Computed values

DFT-HSE06 predicts that Bi2TlS4Cl [C2/m] (at 1.5 GPa) has a mean atomic volume of 23.5 Å³/atom.

DFT-HSE06 predicts that OsS2Br12 [C2/m] (at 1.5 GPa) has a maximum local spin moment of 1.372 Bohr magnetons.

optB88-vdW predicts that V2Pd3Au3 [Fmmm] (remark: doubtful: it includes the strain energy of another functional's geometry) has a ΔEf of -0.08 eV per atom.

DFT-r2SCAN gives Ti2NbCrC3 [Cm] a calculated Eg of 0.00 eV.

rev-vdW-DF2 gives NTe [Cmcm] (started as Cmcm) a mean atomic volume of 19.1 Å³/atom.

DFT-PBEsol predicts that CuAlS2 [P42/m] (on the lattice of CuAlSe2) has an electron band mass of 0.64 mₑ. Experiment gives unstrained CuAlS2 (I-42d) an electron mass of 0.12 m_e (single crystal, exciton reflectivity analysis).

PET-OMAD-S (machine-learned potential) predicts that CdHg2Te3 [F222] (remark: without LO-TO splitting) has a top zone-centre optical mode of 122 1/cm.

r2SCAN+D3(BJ) gives VPt3Se6Te2 [P3m1] (+2% uniaxial strain along [11-20], other dimensions held) (remark: doubtful: the cells may differ in a second way, such as a distortion that only some of them made, so their differences needn't come from the stated change) a density of states N(E) averaged over approximately EF ± 0.4 eV of 0.348 states/eV per atom.

r2SCAN+rVV10 predicts that ZrTiSe2Te2 [P-3m1] has a ΔEf of -1.18 eV per atom.

DFT-PBEsol predicts that Sn4Si2TeSe [P-6m2] has a lowest optical phonon frequency at Γ (imaginary shown as negative) of 36.02 1/cm.

r2SCAN0 predicts that In4GaP5 [I-4] has a calculated Eg of 2.50 eV. Measurements on Ga0.2In0.8P (alloy, F-43m) find a band gap of 1.54 eV (single crystal, 300 K, direct, absorption).

rev-vdW-DF2 gives HfPtSSe3 [Cm] a median of the optical transition energies of 2.558 eV.

DFT (LDA) gives Ge4SeTe3 [Cm] (remark: doubtful: the gap is so narrow that the bands may be inverted) a directional harmonic mean hole mass ⟨1/mh*⟩⁻¹ of 0.069 mₑ.

DFT (LDA) gives Ge2Sn2STe3 [P4/mmm] a calculated Eg of 0.00 eV.

DFT-HSE06 predicts that MgTiAu4 [Cmmm] has a mean atomic volume of 17.0 Å³/atom.

DFT (LDA) gives chalcopyrite CuAlSe2 [I-42d] (+3% biaxial strain in the (100) plane) a directional harmonic mean hole mass ⟨1/mh*⟩⁻¹ of 0.331 mₑ, a total energy per atom referenced to zero strain of 9.377 meV/atom and a ⟨σ∥⟩ (tension positive) of 2.303 GPa.

DFT-r2SCAN gives In2Al3P4Sb [Cm] (remark: doubtful) a directional harmonic mean hole mass ⟨1/mh*⟩⁻¹ of 0.276 mₑ.

PBEsol+SOC predicts that Fe3Ni5 [P4/mmm] (at 9 GPa) has a net magnetic moment μ of 1.32 μB per atom.

DFT-r2SCAN predicts that ZrMoSn2S8 [C2/m] (+1.2% uniaxial strain along [100]) has a longest Mo–X distance (X = first-shell neighbor) of 2.436 Å and a ⟨ε⊥⟩ of -0.286 %.

r2SCAN+D3(BJ) gives ruthenium tetroxide [C2/c] (-3% biaxial strain in the (100) plane, other dimensions held) (remark: doubtful) a directional harmonic mean hole mass ⟨1/mh*⟩⁻¹ of 2.091 mₑ.

PBEsol+DMFT predicts that Hf2MnS4 [C2/m] has a largest local d moment surviving at long times in the paramagnet of 3.932 Bohr magnetons and a largest instantaneous d-shell magnetic moment of 4.012 Bohr magnetons.

SevenNet-l3i5 (machine-learned potential) gives Mn4N3 [I4/mmm] a mean atomic volume of 9.6 Å³/atom.

r2SCAN+rVV10 gives Ge2Si3C7 [Amm2] (remark: doubtful: the result may have an error that comes from the set-up or the analysis) a longest Ge–X distance (X = first-shell neighbor) of 1.857 Å.

DFT-r2SCAN predicts that anti-ThCr2Si2-type Gd2BiO2 (+2% biaxial strain in the (001) plane, other dimensions held) has a net magnetic moment μ of 2.80 μB per atom.